Simulation summary

- gas-phase reaction Hf(OMe)4 + HF → HfF(OMe)3 + MeOH: ωB97M-V//PBE0-D3(BJ) (remark: not checked against measurements; the reactants first form a complex; the barrier from the reactants' complex may be much higher) activation enthalpy at 298 K (one step, from separated reactants) -42.8 kJ/mol, Gibbs energy of activation at 298 K and 1 bar (one step, from separated reactants) -4 kJ/mol, Gibbs energy of activation at 500 K and 1 bar (one step, from separated reactants) 23 kJ/mol, Gibbs energy of activation at 700 K and 1 bar (one step, from separated reactants) 50 kJ/mol
- zinc-blende SiGe (F-43m), interstitial H, an ordered alloy, charge -1: r²SCAN (remark: such values missed their lab check; one k-point can split like atoms by about 0.3 eV) initial-state Ge 2p binding-energy shift from the perfect crystal (mean over 3 atoms 2.7 Å from the defect's centre) -0.50 eV, initial-state Ge 2p binding-energy shift from the perfect crystal (mean over 3 atoms 3.0 Å from the defect's centre) -0.23 eV, initial-state Ge 2p binding-energy shift from the perfect crystal (one atom 4.2 Å from the defect's centre) -0.61 eV
- bare Mo(110) vs. a-Ta2O5 (4.7 OH/nm²), initial uptake of MoO2Cl2 after the inhibitor pyridine (100 Pa; a full layer wherever it stays), precursor gas at 10 Pa: transition-state theory on r²SCAN+rVV10 (no better than guessing on published processes) (remark: this method missed its lab check on sticking probabilities; first steps on ideal surfaces, not a film's selectivity; one patch of a glass that a learned potential made; the slab has a lower form; this approach missed its lab check on selectivity; uptake on Mo(110) is rough; uptake on Ta2O5 may be too high) log10 of the uptake rate on Mo(110) over that on Ta2O5 (250 °C) 0.0, log10 of the uptake rate on Mo(110) over that on Ta2O5 (400 °C) -0.1, log10 of the uptake rate on Mo(110) over that on Ta2O5 (550 °C) -0.3
- CrB-type ZrAl, single-crystalline, (111) top surface, I ∥ [10-1], specularity parameter p = 0 at all surfaces: r²SCAN + a Boltzmann size-effect model (remark: not checked against measurements; its bulk resistivity comes from a calculation that missed its lab check) square-wire resistivity at 295 K (5 nm wide) 68.1 μΩ cm, square-wire resistivity at 295 K (10 nm wide) 49.5 μΩ cm, square-wire resistivity at 295 K (20 nm wide) 40.5 μΩ cm
- H/Si(001)-(2×1), reaction GeCl4(g) + H* → GeCl3* + HCl(g) (exchange with a surface group; the two bonds swap partners) at a surface Si atom, lateral cell area of 2.36 nm²: ωB97M-V//r²SCAN+rVV10 with a CCSD(T) cluster correction (remark: not checked against measurements) activation barrier (from the adsorbed state) 1.91 eV, transition-state energy (relative to the separated reactants) 1.50 eV, reverse barrier (from the adsorbed products) 1.99 eV, overall barrier (largest rise from any state to a later one, desorption included) 1.91 eV
- β-Si3N4, Au-for-Si substitution (AuSi), charge +1, spin 1, about C1 symmetry, nucleus: Au with 4 N at 1.94 to 2.14 Å, part of the defect, 1.94 Å from the atom with the most spin: HSE06 (remark: transition-metal guests' couplings missed their lab check; the orbital term is left out, and may be large) isotropic ¹⁹⁷Au hyperfine coupling a -82.4 MHz, axial ¹⁹⁷Au hyperfine coupling b (A∥ = a + 2b) 9.26 MHz
- hydrogenated amorphous silicon carbonitride (SiCN:H) with 39% H (modelled as Si36N22C28H54), reaction Si-H + HBr → Si-Br + H2 of one molecule with one Si-H bond, at one 1.5 Å bond picked for a low transition state, with the attacked Si bonded to 1 H, 1 N and 2 C, and the leaving H to 1 Si: r²SCAN+rVV10 (remark: barely checked against measurements; the glass is a bond-switching model; probably about 0.2 eV too low, to judge by coupled cluster on molecules; the highest of 2 saddles) transition-state energy (relative to the free gas and the empty glass) 0.32 eV, activation barrier (from the molecule's lowest state beside the bond) 0.69 eV
- aqueous 1:1 reaction of [Y(H2O)8]³⁺ with the C2O4²⁻ anion yielding [Y(C2O4)(H2O)7]⁺ plus H2O, ligand, in any protonation state: oxalate: ωB97M-V/C-PCM//B3LYP-D4 with no outer waters (remark: the same calculation in ωB97M-V/SMD missed its lab check) log10 of the binding constant at 25 °C 23.2